Calculated properties

| Crystal | Space group | System | Functional | Remark | Work function [eV] |
|---|---|---|---|---|---|
| tetragonal W4Rh5Zn | P4/mmm | (101) surface, 5.4 Å slab | AM05 | - | 4.03 |
| rhombohedral Y4Rh2Au | R-3m | (10-11) surface, 12.4 Å slab | HSE06 | - | 2.91 |
| Cr3N2 | - | (0001)-oriented slab, thickness ≈ 7 Å, P substituted for the outermost N | TM | - | 5.40 |
| monoclinic CoCu2 | P2/m | (001) surface, 6.2 Å slab | PBEsol | - | 5.08 |
| tetragonal La2Pt2In | P4/mbm | (100) surface, 7.8 Å slab | r²SCAN | - | 2.60 |
| tetragonal Hf4GeSi | I422 | (100) surface, 13.1 Å slab | PBEsol | - | 3.10 |
| tetragonal TaRh2 | I41/amd | (001) surface, 12.0 Å slab | EV93 | - | 4.16 |
| hexagonal Sc2Co3Ga | P63/mmc | (10-10) surface, 4.3 Å slab | HSE06 | - | 3.34 |
| monoclinic TlFeS2 | C2/m | (100) surface, 10.1 Å slab | PBEsol | not the ground state; doubtful | 4.09 |
| MgAl2B6 | - | (10-10)-oriented slab, film thickness ca. 14 Å, Miller–Bravais indices {11-20} in the underlying hexagonal lattice | r²SCAN | doubtful | 5.14 |
| V4Mo5 | C2/m | (110) surface, 3.7 Å film | HSE06 | - | 4.12 |
| orthorhombic YIrGe | Pnma | (110) surface, 3.6 Å slab | optB88-vdW | - | 3.47 |
| tetragonal AuCu | I41/amd | (001) surface, 12.0 Å slab | vdW-DF3-opt2 | - | 5.12 |
| BaFeP | P4/nmm | (100) surface, 13.3 Å film | PBEsol | - | 2.75 |
| tetragonal Sc5PdGa4 | P4/mmm | (101) surface, 13.0 Å slab | r2SCAN+SOC | - | 3.65 |
| cubic Zr3Zn2O | P4132 | (001) surface, 5.4 Å slab | LDA | - | 3.71 |
| NaCl-type plutonium arsenide | - | (110) surface, 12.2 Å slab | PBEsol | - | 3.33 |
| tetragonal AgIn8 | I4/mmm | (100) surface, 9.8 Å slab | LDA | - | 4.10 |
| Cu8Si | I4/mmm | (101) surface, 13.1 Å film | SOGGA | - | 4.50 |
| orthorhombic Ca2ScO3 | Immm | (001) surface, 14.8 Å slab | PBEsol | - | 3.27 |
| hafnium monosilicide | - | (001)-oriented slab, thickness ≈ 8 Å, Pt substituted for the outermost Hf | r²SCAN | - | 4.91 |
| LaTiNi2Ge2 | P-3m1 | (11-20) surface, 4.1 Å film | PBEsol | - | 3.92 |
| ZrNi2Si | - | (10-10) film, about 10 Å thick (on the ordered crystal's own axes), with Ru for the outermost Ni | HSE06 | - | 3.90 |
| hexagonal TaSn2 | P6422 | (0001) surface, 12.3 Å slab | r2SCAN+SOC | - | 4.26 |